Simulation summary

| compound | space group | system | functional | remark | result |
|---|---|---|---|---|---|
| monoclinic HfO2 | P21/c | La on Hf's site next to interstitial Cu, net spin 1 μB at charge +1 and 0 μB at charge 0 | HISS | one vibration describes it poorly; the host also self-traps holes; such barriers missed their lab check, and real ones can be far lower | Marcus capture barrier (hole capture at charge 0) 0.31 eV |
| reconstructed variant of F-bearing amorphous SiO2 | - | one impact of a neutral 25 eV H atom, incident along the normal, on a line that passes 0.56 Å from F 1.4 Å below the top and 0.92 Å from Si 2.3 Å below the top, slab at 0 K | r2SCAN molecular dynamics | one trajectory, not a mean; a learned potential made the glass | kinetic energy of the atoms that stay (at the run's end, after 69 fs) 6.81 eV; gain in potential energy (at the run's end, after 69 fs) 6.83 eV; energy carried off by the damping that stands for the surrounding solid (at the run's end, after 69 fs) 0.29 eV |